Calculated properties

compound & symmetry & system & functional & remark & formation enthalpy [eV atom⁻¹] \\
\hline
monoclinic ordered ZrSe$_{0.5}$Te$_{1.5}$ & Pm & - & PBE+D3(BJ) & - & -1.0 \\
tetragonal LaAgTi$_{2}$O$_{6}$ & P4/mmm & - & DFT-PBEsol & doubtful: it includes the strain energy of another functional's geometry & -2.8 \\
orthorhombic MgPbO$_{2}$ & Amm2 & - & rev-vdW-DF2 & - & -1.7 \\
hexagonal MoVP$_{2}$Cl$_{2}$ & P$\bar{6}$m2 & - & r²SCAN+rVV10 & - & -0.2 \\
tetragonal ordered Cd$_{0.25}$Mg$_{0.75}$O & P$\bar{4}$m2 & - & DFT-PBEsol & - & -2.3 \\
cubic MoRe & Pm$\bar{3}$m & - & PW91 & doubtful: it includes the strain energy of another functional's geometry & 0.1 \\
ScGaO3 & R3c & - & r²SCAN+D3(BJ)-ATM & - & -3.0 \\
orthorhombic SrPbRu$_{2}$O$_{6}$ & Pmn2$_{1}$ & - & DFT (r2SCAN) & - & -1.6 \\
trigonal Ge$_{2}$SbAsS$_{5}$ & P3m1 & - & rev-vdW-DF2 & - & -0.3 \\
trigonal TiMoC & P3m1 & - & DFT-PBEsol & - & -0.5 \\
orthorhombic MgCaO$_{2}$ & Pmn2$_{1}$ & - & DFT-PBEsol & - & -2.8 \\
tetragonal SbFeO$_{3}$ & P4mm & - & rev-vdW-DF2 & - & -1.3 \\
hexagonal Ru$_{5}$Pt$_{3}$ & P$\bar{6}$m2 & - & MACE-MPA-0 (machine-learned potential) & - & 0.0 \\
tetragonal ordered PbSe$_{0.5}$Te$_{0.5}$ & P4/mmm & - & DFT-PBEsol & - & -0.4 \\
cubic VFeSb & F$\bar{4}$3m & - & DFT-PBE & - & -0.2 \\
orthorhombic magnesium germanium nitride & Pna2$_{1}$ & - & PBE+D3 & - & -0.6 \\
rhombohedral NaBiTi$_{2}$O$_{6}$ (sodium bismuth titanate) & R3 & - & DFT-PBE & - & -2.4 \\
orthorhombic NaYZr$_{2}$O$_{6}$ & Amm2 & Amm2 starting geometry & MACE-MPA-0 (machine-learned potential) & - & -3.2 \\
orthorhombic CoCu$_{3}$Al$_{3}$ & Imm2 & - & DFT-PBEsol & - & -0.2 \\
cubic Mn$_{6}$CdO$_{8}$ & Fm$\bar{3}$m & - & PBE+U & - & -1.7 \\
tetragonal LiCuH$_{2}$ & P4/mmm & - & PET-MAD-S 1.6 (machine-learned potential) & - & -0.1 \\
monoclinic ordered Cd$_{0.25}$Zn$_{0.75}$O & Pm & - & MACE-MPA-0 (machine-learned potential) & - & -1.4 \\
In2GaAlO6 & R3 & - & PBE+D3 & - & -2.0 \\
monoclinic ordered Hf$_{0.5}$Ti$_{0.5}$VO$_{4}$ & P2 & - & RPBE & - & -2.6 \\